Calculated properties

Crystal & Symmetry & Method & Remark & net magnetization [μB/atom] \\
\hline
indium oxyfluoride (InOF) & Fddd & HSE06 hybrid DFT & - & 0.00 \\
Na2ReO3 & P63/mcm & r2SCAN+rVV10 & - & 0.00 \\
RbZn4P3 & P4/mmm & r2SCAN meta-GGA & - & 0.00 \\
Ba2Zn & I4/mmm & vdW-DF3-opt2 & - & 0.00 \\
YAg2Ga2Al7S16 & C2 & HSE06 hybrid DFT & - & 0.00 \\
BiZnVO5 & P21/c & r2SCAN+U & - & 0.00 \\
La15YSi24O72 & P1 & r2SCAN meta-GGA & - & 0.00 \\
MoSb2O4(TeO3)2 & C2/c & r2SCAN+rVV10 & - & 0.00 \\
TaNb2Be2 & P4/mbm & r2SCAN meta-GGA & - & 0.00 \\
NbTe3 & Cmcm & vdW-DF-cx & - & 0.00 \\
Ba2Y(BO3)2Cl & P21/m & r2SCAN meta-GGA & - & 0.00 \\
AuSi & Cmcm & r2SCAN meta-GGA & - & 0.00 \\
K2HoWO4(PO4) & Ibca & r2SCAN meta-GGA & 4f moments left out & 0.00 \\
Zn2GeS4 & I-4 & r2SCAN meta-GGA & - & 0.00 \\
Bi23Ge2SbO40 & P1 & r2SCANh & - & 0.00 \\
La2Rh4Ga3 & Cmce & r2SCAN meta-GGA & - & 0.00 \\
Sr3Bi2Te2S4 & R-3m & r2SCAN+rVV10 & - & 0.00 \\
TaWTe4 & Pmn21 & r2SCAN+rVV10 & - & 0.00 \\
TaNbO4 & C2/c & HSE06 hybrid DFT & - & 0.00 \\
ScAl2Ge & P4/mmm & r2SCAN+rVV10 & - & 0.00 \\
Dy2Ir2Sn & C2/c & r2SCAN meta-GGA & 4f moments left out & 0.00 \\
Ge15TcTe8Se8 & P1 & r2SCAN meta-GGA & - & 0.00 \\
Y3C4 & P4/mnc & r2SCAN meta-GGA & - & 0.00 \\
Po(NS)(NS2)7(AsF6)8 & Cm & rev-vdW-DF2 & - & 0.00 \\
Ti7WAl24 & P4/mmm & r2SCAN meta-GGA & - & 0.00 \\
SrMg9Pt2 & I41/amd & r2SCAN meta-GGA & - & 0.00 \\
HfS2 & Fd-3m & r2SCAN meta-GGA & - & 0.00 \\
Ta2WTe6 & C2/m & r2SCAN+rVV10 & - & 0.00 \\
RbK2TbV2O8 & P-3m1 & r2SCAN meta-GGA & 4f moments left out & 0.00 \\
LiB6C & Amm2 & r2SCAN+rVV10 & - & 0.00 \\
Sr2Mg7 & R-3m & r2SCAN meta-GGA & - & 0.00 \\
BaPt2SnBi & P21/m & r2SCAN+rVV10 & - & 0.00 \\